Simulation summary

According to DD-PBE0, amorphous InGaZnO₄ with an O vacancy, quenched at a rate of 270 K/ps (model 1 (168 atoms/cell), Fermi level at EC, reservoir ½O₂) (remark: a learned potential made the glass; not checked against measurements) has a formation energy at the most stable site (charge 0) of 2.70 eV.